Computed values

* Mo$_{2}$SeTe$_{7}$W$_{2}$ [P3m1], -1% [1-100] uniaxial strain: rev-vdW-DF2 calculated direct gap E$_{g}$,dir 0.621 eV
* HfTa2S2Se4 [P3m1], +3% biaxial strain in the (0001) plane: rev-vdW-DF2 density of states within about 0.2 eV of the Fermi energy 0.671 states/eV per atom, strain-induced change in total energy 23.72 meV atom⁻¹, average in-plane normal stress (+ tensile, − compressive) 5.417 GPa
* nickel silver tin antimonide (Ni$_{3}$AgSn$_{2}$Sb) [Cm]: r2SCAN meta-GGA shortest bond length from Ni to its first coordination sphere 2.494 Å, d$_{max}$ from Ni to its first coordination shell 2.787 Å
* cobalt palladium silicide (Co$_{3}$Pd$_{2}$Si$_{5}$) [P4/mmm]: r2SCAN+rVV10 density of states within about 0.2 eV of the Fermi energy 0.697 states/eV per atom
* CuPt-ordered AsGa$_{2}$P [R3m]: DFT-LDA (remark: without LO-TO splitting) highest optical phonon frequency at Γ 361 cm-1
* Hf4O4TeS3 [I4mm], I4mm order with 43% unlike pairs: HSE06+D3 total energy minus that of the I4mm configuration in which 57% of pairs are unlike 0.004 meV atom⁻¹
* Ge$_{7}$Si [P-4m2], +1% [100] uniaxial strain: Tersoff (force field) strain-induced change in total energy 0.995 meV atom⁻¹, uniaxial stress σ (positive in tension) 1.434 GPa
* Fe2Pt [Fd-3m], spins parallel: HSEsol net magnetic moment μ 2.07 μ_B/atom
* C4H12CuN2O6 [C2/c]: HSE06+D3(BJ) calculated bandgap energy 4.11 eV
* Co-Pd-Ni-Sn compound CoPd$_{4}$NiSn$_{2}$ [Amm2]: MACE-MPA-0 (machine-learned potential) incompressibility 139 GPa
* Mn-Pt-Pd-Ni compound Mn$_{4}$PtPd$_{2}$Ni$_{3}$ [P4mm]: r2SCAN meta-GGA net magnetic moment μ 1.92 μ_B/atom
* Pt-Ag compound Pt$_{5}$Ag [P4/mmm], (100)-plane biaxial strain: -0.8%: r2SCAN meta-GGA lattice parameter c 11.99 Å, density 19.38 g/cc, mean nearest-neighbour distance 2.758 Å, shortest bond length from Pt to its first coordination sphere 2.758 Å, d$_{max}$ from Pt to its first coordination shell 2.870 Å, strain perpendicular to the (100) plane 0.921 %